Compound & Symmetry & Functional & Magnetic moment [μB per atom] & observed \\
\hline
filled skutterudite LaFe4As12 & Im-3 & r2SCAN & 0.1 & saturation moment per atom 0.0071 μB (filled skutterudite, polycrystal) \\